{"compound": "pristine Ru(0001) slab", "system": "band of the C-H stretch of CH3 bonded to N (the 3rd highest in wavenumber of 3 such; one mode per cell) at the reacting site after the step SiMe3* → SiMe2* + Me* (earlier: SiMe3(NMe2) dissociates at its bond to NMe2), 1.0 nm² supercell", "method": "PBEsol", "remark": "the product may have lower forms", "⟨d⟩ of the stretching bonds [Å]": 1.131}
{"compound": "pristine Mo(110) slab", "system": "band of the Si-H stretch of SiH bonded to four Mo (one mode per cell) at the reacting site after the step SiH3* → SiH2* + H* (earlier: SiH4 dissociates at its bond to H), 1.1 nm² supercell", "method": "rev-vdW-DF2", "remark": "the product may have lower forms", "⟨d⟩ of the stretching bonds [Å]": 1.499}
{"compound": "hydroxylated (101) face of α-cristobalite SiO2 with 4.9 OH nm⁻² present as single silanols", "system": "band of the O-H stretch of weakly hydrogen-bonded OH bonded to Si (the 3rd highest in wavenumber of 3 such; one mode per cell) at the reacting site after the step Hf-O-H* + TiCl4 → Hf-O-TiCl3* + HCl (earlier: HfCl4 binds at O-H and loses Cl as HCl, then H2O replaces the grafted group's Cl with OH, releasing HCl (three times)), 1.6 nm² supercell", "method": "rev-vdW-DF2", "remark": "the product may have lower forms", "⟨d⟩ of the stretching bonds [Å]": 0.984}
{"compound": "aminated monoclinic HfO2(001) with 3.8 bridging NH2 and 3.8 bridging OH per square nanometre", "system": "band of the N-H stretch of NH bonded to three Hf (one mode per cell) at the reacting site after the step N-H* + HfCl4 → N-HfCl3* + HCl, 1.1 nm² supercell", "method": "r2SCAN+rVV10", "remark": "the product may have lower forms", "⟨d⟩ of the stretching bonds [Å]": 1.016, "Cartesian force constant of the bonded pair projected onto the bond axis [eV/Å²]": 41.0}
{"compound": "β-Si3N4(0001) (NH2: 6.0 nm⁻², NH: 6.0 nm⁻²)", "system": "band of the N-C stretch of CH2 bonded to C and N (mixed with the N-C stretch of CH3 bonded to N; the higher in wavenumber of 2 such; 3 modes per cell) at the reacting site after the step N-H* + Hf(NEtMe)4 → N-Hf(NEtMe)3* + HNEtMe, 1.5 nm² supercell", "method": "rev-vdW-DF2", "remark": "the product may have lower forms", "⟨d⟩ of the stretching bonds [Å]": 1.458}
{"compound": "(10-10) face of AlN whose topmost Al atoms each carry one OH and whose topmost N atoms each carry one H", "system": "band of the N-H stretch of weakly hydrogen-bonded NH bonded to three Al (one mode per cell) at the reacting site before the step O-H* + HfCl4 → O-HfCl3* + HCl, 0.9 nm² supercell", "method": "rev-vdW-DF2", "⟨d⟩ of the stretching bonds [Å]": 1.038}
{"compound": "InGaZnO4 (amorphous, surface OH: 6.9 nm⁻²)", "system": "band of the O-H stretch of hydrogen-bonded OH bonded to Sn (one mode per cell) at the reacting site after the step O-SnMe3* + H2O → O-SnMe2(OH)* + CH4 (earlier: SnMe4 binds at O-H and loses Me as CH4), 1.2 nm² supercell", "method": "r2SCAN+rVV10", "remark": "one small patch, and a learned potential made the glass; the product may have lower forms", "⟨d⟩ of the stretching bonds [Å]": 0.981, "Cartesian force constant of the bonded pair projected onto the bond axis [eV/Å²]": 41.1, "HB length (H...O) [Å]": 1.83}
{"compound": "Si0.5Ge0.5(100), with OH on each dimer's Si and H on its Ge, on alternate sides of the row", "system": "band of the Si-O stretch of OH bonded to Si (mixed with the bend of OH bonded to Si; motion of the slab's own bonds; the higher in wavenumber of 2 such; 3 modes per cell), 1.2 nm² cell", "method": "rev-vdW-DF2", "remark": "one random arrangement of the alloy", "⟨d⟩ of the stretching bonds [Å]": 1.677}
{"compound": "pristine Si(001)(2×1)", "system": "band of the Ge-H stretch of GeH bonded to three Si (one mode per cell) at the reacting site after the step SnH4(g) → SnH3* + H* (at neighbouring atoms of two dimers in one row (bare Ge and bare Ge)), 2.4 nm² supercell", "method": "PBEsol", "remark": "the product may have lower forms", "⟨d⟩ of the stretching bonds [Å]": 1.551}
{"compound": "hydroxyl-covered (0001) face of alpha-Al2O3 with 15.3 bridged OH groups/nm²", "system": "band of the symmetric Si-C stretch of CH3 bonded to Si (one mode per cell) at the reacting site after the step O-H* + SiMe3Cl → O-SiMe3* + HCl, 1.4 nm² supercell", "method": "rev-vdW-DF2", "remark": "the product may have lower forms", "⟨d⟩ of the stretching bonds [Å]": 1.894}
{"compound": "bare Ir(111)", "system": "band of the C-C stretch of CH bonded to two C and Ir (mixed with the bend of CH bonded to two C and Ir; skeletal bend at Ir bonded to two C and 9 Ir; the lower in wavenumber of 2 such; one mode per cell) at the reacting site before the step C5H5* + H* → CpH (earlier: CpH dissociates at a bond to H), 1.0 nm² cell", "method": "r2SCAN+rVV10", "⟨d⟩ of the stretching bonds [Å]": 1.475, "Cartesian force constant of the bonded pair projected onto the bond axis [eV/Å²]": 21.4, "relative weight of the specified vibration in the band [%]": 50}
{"compound": "Ge(100)-(2×1) surface made up of H–Ge–Ge–SH dimers with all SH groups on one side of the row", "system": "band of the antisymmetric C-H stretch of CH3 bonded to N (the lower in wavenumber of 2 such; 9 modes per cell) at the reacting site after the step S-H* + Hf(NMe2)4 → S-Hf(NMe2)3* + HNMe2, 1.3 nm² supercell", "method": "rev-vdW-DF2", "remark": "the product may have lower forms", "⟨d⟩ of the stretching bonds [Å]": 1.109}